α-Al₂O₃, Rh on the Al site (RhAl), charge -2, spin 1, about C3 symmetry, nucleus: Al with 6 O at 1.91 to 1.93 Å, 2.66 Å from the atom with the most spin; PBEsol on HSE06 geometries (remark: the isotropic part lacks core polarization); isotropic hyperfine parameter a for ²⁷Al -3.12 MHz; b(²⁷Al) = (A∥ − A_iso)/2 0.73 MHz
(Sr, Hf) co-substituted perovskite BaTiO₃ (1 Sr on Ba sites and 1 Hf on Ti sites per 8 formula units), single SQS, zero stress, space group R3m, pseudocubic axes a ≤ b ≤ c; LDA (remark: not checked against measurements; includes local shifts around the defects); average polar shift of Ti in the a direction 0.081 Å; average Ti polar off-centering along b 0.081 Å; mean polar off-centring of titanium along the c axis 0.081 Å
β-Si3N4(0001) with 6.0 NH2 and 6.0 NH per nm², reaction N-H* + Ge(OMe)4 → N-Ge(OMe)3* + MeOH (first ligand exchange), 1.50 nm² cell; HSE06-D3(BJ)//r2SCAN+rVV10 (remark: r2SCAN+rVV10 missed its lab check on barriers); forward barrier from the adsorbed state 0.60 eV; energy of the transition state with respect to the infinitely separated reactants -0.18 eV; activation barrier for the reverse reaction, starting from the adsorbed products 0.60 eV; overall barrier for reaction and desorption, taken as the largest uphill energy difference from any earlier to any later state 0.60 eV
CH₃CH₂OH* → CH₃CH₂O* + H* on Mo(110) precovered with 2.9 (CH₃)₃CN/nm², lateral cell area: 1.75 nm²; harmonic transition-state theory on optB88-vdW//rev-vdW-DF2 (remark: the same calculation in rev-vdW-DF2 missed its lab check on clean surfaces' barriers); log10 kf(200 °C) in s⁻¹ 9.3; log10 kf(300 °C) in s⁻¹ 9.8; log10 kf(400 °C) in s⁻¹ 10.1; log10(k_rev/s⁻¹) at 300 °C, per site at unit coverages -3.3
monoclinic ZrO₂ (P2₁/c, no. 14), Rh on the Zr site (RhZr), charge +2, spin 3/2, about C1 symmetry, nucleus: O with 3 Zr at 2.18 to 2.25 Å and 1 O at 2.49 Å, 2.87 Å from the atom with the most spin; HSE06 (remark: a lower, rearranged state exists); ¹⁷O principal hyperfine coupling constant (smallest in magnitude) 23.9 MHz; ¹⁷O principal hyperfine coupling constant (middle by magnitude) 25.0 MHz; ¹⁷O principal hyperfine coupling constant (largest in magnitude) -97.4 MHz; A_iso^core(¹⁷O) 35.0 MHz
CH₃OH* → CH₃* + OH* over Ru(0001) precovered with 4-isopropyltoluene at 0.6 nm⁻², 1.59 nm² cell, cymene: p-cymene; rev-vdW-DF2 (remark: this method missed its lab check on clean surfaces' barriers); forward barrier Ea,fwd, referenced to the adsorbed reactant 1.82 eV; activation barrier for the back reaction starting from separately adsorbed products 2.68 eV; saddle-point energy with respect to the gaseous reactant 1.14 eV
m-HfO₂, Li–Lu complex (Liᵢ–Lu_{Hf}), charge +1, spin 1/2, about C1 symmetry, nucleus: Hf with 7 O at 2.04 to 2.22 Å, 2.14 Å from the atom with the most spin; r2SCAN on HSE06 geometries; net unpaired spin inside the atomic Voronoi polyhedron -0.013 electrons
non-crystalline In–Ga–Zn oxide with [In]:[Ga]:[Zn] = 1:1:2, Zn atom (bonded to 4 O; 1.93 Å from the defect) at an O vacancy (charge 0; the missing O was bonded to 1 In and 2 Zn; nearest metals Zn at 1.9 Å, Zn at 2.0 Å, Ga at 2.7 Å, In at 2.7 Å and Zn at 3.5 Å); r²SCAN (remark: not checked against measurements; a learned potential made the glass; with the core hole its sign may differ); Zn 1s binding energy shift without final-state effects, relative to the Zn average in the defect-free film 0.58 eV; initial-state chemical shift of the Zn 1s XPS binding energy from the same atom's defect-free value 0.36 eV
α-cristobalite SiO2(101) with 4.9 single silanols per nm², loss peak (mostly the O-H stretch of OH bonded to Zr; the lower in wavenumber of 2 such) in the infrared difference spectrum (after less before, reacting groups only, field normal to the surface, 20 cm-1 line width) of the step Zr-O-H* + HfCl4 → Zr-O-HfCl3* + HCl (earlier: ZrCl4 binds at O-H and loses Cl as HCl, then H2O replaces the grafted group's Cl with OH, releasing HCl (three times)), 1.6 nm² cell; r2SCAN+rVV10 (remark: not checked against measurements; the product may have lower forms); per-cell reduction in infrared intensity IIR, from peak height as a single-line equivalent 19 km/mol
sinoite (Si₂N₂O), vacancy–B complex (VO–BSi), lowest-energy configuration for each charge state; DD-r2SCAN (remark: not checked against measurements); (+1/0) CTL above the VBM 3.60 eV; pressure coefficient of ε(+1/0) − EV -4 meV/GPa; pressure coefficient of the (+1/0) transition level relative to the conduction band, as depth below the CBM 67 meV/GPa
3C-SiC (F-43m), O on C's site, net spin 0 μB at charge +2 and 1 μB at charge +1; HSE06 (remark: such energies were too low in their lab check); vertical photoluminescence energy for electron capture at charge +2 0.21 eV; vertical photoionization energy for electron emission from charge state +1 0.44 eV; vertical emission energy for radiative hole capture at charge state +1 1.78 eV; Franck-Condon photoionization energy for hole release from charge +2 2.01 eV
the reaction Rh(hfac)(CO)2* → Rh(hfac)(CO)* + CO* on Rh(211) precovered with 5.6 O per nm², 1.78 nm² cell, hfac: hexafluoroacetylacetonate; rev-vdW-DF2; r(Rh···C) of the scissile bond in the transition structure 2.76 Å; ν‡ (magnitude of the imaginary frequency, fixed slab) 122 cm-1; q_ads(TS), net Bader charge -0.55 e; ΔE_ZPE‡ for the forward reaction -0.02 eV